Simulation summary

SrAcTl2 (No. 38) was studied in r²SCAN, where its formation energy equals -0.50 eV atom⁻¹.
LiCaBO3 (P63/m) was studied in r²SCAN, where its decomposition energy ΔEd (compound minus competing phases) equals 33 meV/atom.
LaSbS (No. 129) was studied in r²SCAN, where its average volume per atom equals 26.6 Å³ per atom.
PbClF (Pnma) was studied in HSE, where its formation energy equals -1.84 eV atom⁻¹. In the lab, PbClF (P4/nmm) shows a formation enthalpy of -534.7 kJ/mol (298 K).
Re3Ru (No. 44) was studied in GGA-PBEsol, where its electrical resistivity anisotropy ratio (max/min) equals 1.44, its phonon-limited resistivity along the most conductive direction at 300 K equals 12.30 micro-ohm cm and its 300 K nanowire resistivity for a square cross section 8 nm on a side equals 18.8 micro-ohm cm.
Within r²SCAN, InNbS2 (No. 160) is found to have an average volume per atom of 21.1 Å³ per atom.
Within PBEsol, from the optical spectrum, ZrCuP (No. 62) (wavelength: 633, thickness: 10) is found to have an intraband plasma energy ħω_p of 2.54 eV.
GaAlO3 (No. 148) (temperature: 300, doping: 20) was studied in r²SCAN, where its Fermi surface complexity factor at 300 K for a hole concentration of 10²⁰ cm⁻³ equals 4.7, its p-type power factor maximised over carrier concentration at 300 K for a 10 fs scattering time equals 28.0 μW/(cm K²), its (S²σ)_max for hole doping along the highest-PF axis (CRTA, τ = 10 fs, T = 300 K) equals 39.2 μW/(cm K²) and its p-type power factor anisotropy at 300 K (best-axis peak over worst-axis value at the same doping) equals 1.7.
Within HSE, Cs2CaBr4 (No. 139) is found to have a calculated direct gap Eg^dir of 5.73 eV.
ScNiC (No. 131) was studied in r2SCAN+rVV10, where its calculated electronic band gap equals 0.00 eV.
PbSnS2 (No. 31) was studied in vdW-DF-cx, where its net spin moment equals 0.00 μ_B/atom.
MoSeS (molybdenum sulfide selenide) (No. 186) (temperature: 300, bands: hse06, carriers: holes, doping: 19) was studied in strained cells' levels (r2SCAN, without spin-orbit coupling), where its valence-band deformation potential equals 4.4 eV.
Within r²SCAN, BaSrPt (No. 160) is found to have a density ρ of 5.50 g cm⁻³, an E_coh of 3.87 eV atom⁻¹ and a total DOS at the Fermi energy of 0.38 per eV per atom.
Within r²SCAN, Ti2NbSi (No. 82) is found to have a net spin moment of 0.00 μ_B/atom.
KNbTeO6 (Pnma) was studied in r²SCAN, where its calculated direct gap Eg^dir equals 3.13 eV.
Within r²SCAN, Hg3SnF6 (C2/m) is found to have an average volume per atom of 17.8 Å³ per atom.